Calculated properties

r2SCAN+rVV10 predicts that Cs2ThBr4Cl2 (C2/m) has a mass density of 4.47 g/cm3.
DFT (r2SCAN) gives tetragonal Sn4Au3CuSr2 (P-4m2, no. 115) a mass density of 8.85 g/cm3.
DFT (r2SCAN) gives orthorhombic MoZnCa2N4 (Pmn2_1, no. 31) (remark: elastically unstable) a mass density of 4.11 g/cm3.
DFT (r2SCAN) predicts that tetragonal Sn3ZnNi4Y2 (P-4m2, no. 115) has a mass density of 7.57 g/cm3.
DFT (r2SCAN) predicts that FeIrP (F-43m) (remark: elastically unstable) has a mass density of 11.6 g/cm3.
DFT (r2SCAN) gives monoclinic Pt7Ni5 (C2/m, no. 12) a mass density of 16.8 g/cm3.
r2SCAN+rVV10 predicts that orthorhombic SiSe (Imma, no. 74) (remark: elastically unstable) has a mass density of 3.38 g/cm3.
DFT (r2SCAN) predicts that MgZr3Rh4 (R-3m) (remark: elastically unstable) has a mass density of 8.60 g/cm3.
DFT (r2SCAN) predicts that orthorhombic Al4Ga4Y3 (Immm, no. 71) has a mass density of 4.97 g/cm3.
DFT (r2SCAN) predicts that CaCo2Ga3 (Cmcm) has a mass density of 6.20 g/cm3.
DFT (r2SCAN) gives orthorhombic Pd5BaAs2 (Immm, no. 71) a mass density of 8.98 g/cm3.
DFT (r2SCAN) predicts that monoclinic Zn2Pd (C2/c, no. 15) has a mass density of 9.38 g/cm3.